DFT results

detailed balance with unit sticking on r2SCAN+rVV10//rev-vdW-DF2 predicts that TaI3 adsorbed on Si-terminated TaSi2(10-12) (remark: the same calculation in rev-vdW-DF2 missed its lab check on binding energies; the surface itself rearranges) has a log10 k_des (s⁻¹) at 200 °C of -35.5, a log10 k_des (s⁻¹) at 300 °C of -26.1 and a log10 k_des (s⁻¹) at 400 °C of -19.4. ωB97X-D3(BJ) predicts that gaseous Hf(OMe) (name: methoxohafnium) has a zero-point energy of 1.124 eV, a harmonic wavenumber of the lowest-frequency vibration of 112 cm^-1 and an ω_max (harmonic) of 3126 cm^-1. rev-vdW-DF2 predicts that the band of the up-and-down vibration of H bonded to three Ru (one mode per cell) at the reacting site before the step Cl* + H* → HCl (earlier: HCl dissociates at a bond to H) on bare (0001)-oriented Ru (cell area 1.0 nm²) (remark: such values missed their lab check in r2SCAN+rVV10) has a harmonic frequency of 1103 cm^-1. r²SCAN gives a substitutional nitrogen impurity (N_O) in amorphous In-Ga-Zn-O of composition In:Ga:Zn = 2:3:1 (at an O site with original bond lengths of 1.84 and 1.85 Å (Ga–O) and 2.16 Å (In–O)) (remark: a learned potential made the glass; not checked against measurements, and a related check on crystals missed; a single hole may be bound too weakly; one site in one model; the holes would rather be in the valence band) a (0/+1) CTL below the CBM of 1.77 eV and a (0/+1) CTL above the VBM of -0.15 eV.